DFT-PBE predicts that the GeSe2(110) surface (I-42d, tetragonal) (film thickness 8.5 Å) has an EA of 4.62 eV.
r2SCAN+D3(BJ) gives the monoclinic NaN3(100) surface (film thickness 17.7 Å) (remark: doubtful: it includes the strain energy of another functional's geometry) a surface energy σ of 0.27 J/m^2.
DFT-PBEsol gives ScVNO (R3m, rhombohedral) (remark: doubtful) a ΔHf of -2.11 eV per atom.
DFT (LDA) predicts that Sr2Pb2As3Cl3 (Cm, monoclinic) has a cell volume per atom of 26.8 A^3/atom.
DFT-PBEsol gives MgCdGa4O8 (F-43m, cubic) a cell volume per atom of 11.0 A^3/atom.
DFT-PBEsol predicts that the FeCo(110) surface (Pm-3m, cubic) (film thickness 7.9 Å) has a workfunction of 4.98 eV.
DFT (LDA) predicts that a sheet of Al5GaTe3Se3 (remark: doubtful) has an EA of 3.83 eV.
DFT-PBEsol gives Sc4AlInN6 (Cm, monoclinic) (remark: doubtful: it includes the strain energy of another functional's geometry) a mixing enthalpy with respect to C2/m Sc5InN6 and C2/m Al5InN6 of 39.11 meV/atom.